compound; symmetry; system; theory; remark; result
oxygen vacancy near the interface of (0001)-oriented GaN with HfO2; -; 1.5 Å into the amorphous HfO2 from interface 2, the N face, (000-1), of GaN against HfO2, total charge +1, reaction: H in the O vacancy → the vacancy + H on a nearby anion; HISS + transition-state theory with a kT/h prefactor; "one path at one site in one model; not checked against measurements"; "common logarithm of the forward rate coefficient in s⁻¹, with zero-point correction, at 125 °C -13.8; common logarithm of the forward rate coefficient in s⁻¹, with zero-point correction, at 400 °C -2.7; log10(k_rev/s⁻¹) with zero-point energy correction at 125 °C 7.1; log10(k_rev/s⁻¹) with zero-point energy correction at 400 °C 9.7"
beta-gallium(III) oxide; -; (Li_Ga + Zn_Ga) complex, charge 0, spin 1/2, on the Ga site with 4 O at a mean 1.84 Å and the Ga site with 4 O at a mean 1.84 Å, about C1 symmetry, nucleus: Ga with 4 O at 1.82 to 1.87 Å, 1.87 Å from the atom with the most spin; PBEsol on HSE06 geometries; the isotropic part lacks core polarization; "Fermi contact term for ⁶⁹Ga -65.9 MHz; Ga-69 dipolar hyperfine constant A_dip (A∥ = A_iso + 2A_dip) 1.44 MHz"
an extra O atom in amorphous Ni55W45; -; in one cell, at the highest saddle of the easiest endless path, with nearby atoms Ni 1.85, W 2.01, W 2.10, W 2.25 Å away, without zero-point energy; r2SCAN; "not checked against measurements; the glass itself settled at a site, which makes this unsure; a cell of the glass isn't fully settled; the settled glass's own saddles weren't calculated, which makes the barrier unsure; a most stable site has a host atom moved to another place, and a lower one may have been missed; for H in metallic glasses such barriers are mostly above the measured ones; a learned potential made the glass"; diffusion barrier 2.12 eV
bare NiSi(010), in the setting Pnma, whose b is the shortest axis; -; Si atom (bonded to 3 H and N, and to 2 Ni of the surface) of intact adsorbed SiH3(NMe2), coverage 0.89 per nm²; r²SCAN ΔSCF on r²SCAN+rVV10 geometries; "not checked against measurements; the thin slab distorts; the surface is metastable, as it has a lower form"; "core-level Si 2p3/2 binding-energy shift (relative to Si bonded to 3 H and N in gaseous SiH3(NMe2), after adding the adsorbate-free surface's work function) -0.95 eV; initial-state part of the Si 2p3/2 shift (relative to Si bonded to 3 H and N in gaseous SiH3(NMe2), after adding the adsorbate-free surface's work function) 2.17 eV; final-state (screening) part of the Si 2p3/2 shift (relative to Si bonded to 3 H and N in gaseous SiH3(NMe2), after adding the adsorbate-free surface's work function) -3.12 eV"
aqueous cleavage of the Si-C bond of SiF3-CH=CH2 (a cluster model of a low-k film, as made or after a plasma) by HF; -; 3 further explicit waters, etchant at 1 mol/L, associative path; ωB97M-V/C-PCM//B3LYP-D4; this method missed its lab check; "G_rel of the reactant complex (RC) at 25 °C, with the infinitely separated reactants set to zero 34.5 kJ/mol; free energy ΔG of the reaction intermediate referenced to infinitely separated reactants (adduct, 25 °C) 29.4 kJ/mol; ΔG‡ of TS2 for Si–C cleavage with 2 H transfers at 25 °C, measured from the separated reactants 114.8 kJ/mol; ΔGPC relative to isolated reactants (T = 25 °C) -74.5 kJ/mol"
gas-phase formation of MoCl2F3 and HCl from MoCl3F2 and HF by protonolysis; -; -; r²SCAN-D4//ωB97X-D3(BJ); "the same calculation in ωB97M-V missed its lab check on activation energies; the saddle lies below the separated products"; ΔH‡(298 K) relative to separated reactants on the doublet surface -23.2 kJ/mol
a-Ga-Zn-O (cation ratio Ga:Zn = 2:1); -; "O atom (bonded to 2 Ga and 1 Zn; 3.14 Å from the defect) at an O vacancy with one H 2.0 Å away (charge -1; as H on metal; the missing O was bonded to 2 Ga and 2 Zn; the metals nearest to the vacant site are Ga at 1.5 Å, Zn at 1.6 Å, Ga at 2.0 Å, Zn at 2.7 Å and Zn at 2.8 Å)"; r2SCAN; "not checked against measurements; a learned potential made the glass; metals trap two of the electrons; without the cell's charged background, about 0.2 eV higher per unit of positive charge; with the core hole its sign may differ"; "initial-state contribution to the O 1s binding energy shift from the average over O atoms in the defect-free film -0.10 eV; initial-state O 1s core-level binding energy shift relative to the same atom in the defect-free structure -0.30 eV"
SiO2 on Si(001), model 2; -; Si dangling bond (backed by three Si, a centre of the Pb family) with added H near the interface, 1.3 Å into the Si from interface 2; r2SCAN; "one site in one model; a lower structure may be missing; the same calculation in HSE06 missed its lab check"; passivation reaction energy referenced to molecular H2 (EF at Si mid-gap, negative = exothermic) -1.08 eV
additional iridium atom in the amorphous TiSi2O6 matrix; -; charge 0, mean over cells; r2SCAN; a learned potential made the glass; "Q_Bader(Ir) at the initial minimum of the migration path 0.10 e; total spin moment at the initial state (IS) of the hop 1 μ_B; closest-atom distance from Ir at the starting site for migration 1.89 angstrom; strain energy of the glass in the initial state of migration 4.12 eV"
amorphous In-Ga-Zn oxide (In:Ga:Zn = 10:1:1); -; "O atom (bonded to 3 In; 3.02 Å from the defect) at an O vacancy (charge +2; the missing O was bonded to 3 In; nearest metals In at 1.8 Å, In at 2.4 Å, In at 2.5 Å, In at 3.2 Å and In at 3.3 Å)"; r2SCAN; "not checked against measurements; a learned potential made the glass; without the cell's charged background, about 0.2 eV higher per unit of positive charge; with the core hole its sign may differ"; "initial-state contribution to the O 1s binding energy shift from the average over O atoms in the defect-free film 0.06 eV; initial-state O 1s core-level binding energy shift relative to the same atom in the defect-free structure 0.00 eV"
SiO2(101) (α-cristobalite, 4.9 single silanols/nm²); -; "band of the bend of OH bonded to Si (mixed with the torsion of OH bonded to Si; the lower in wavenumber of 2 such; one mode per cell) at the reacting site after the step O-HfI3* + NH3 → O-HfI2(NH2)* + HI (earlier: HfI4 binds at O-H and loses I as HI), 1.6 nm² cell"; r²SCAN+rVV10; "not checked against measurements; the product may have lower forms"; infrared band strength per cell for out-of-plane polarisation 64 km/mol
Al3 In1 P4; P-43m; point defect Ni_i, an ordered alloy; HSE06; -; "nearest-neighbour Ni–P distance, charge state +2 2.31 angstrom; nearest-neighbour Ni–P distance, charge state +1 2.27 angstrom; nearest-neighbour Ni–P distance, charge state 0 2.28 angstrom"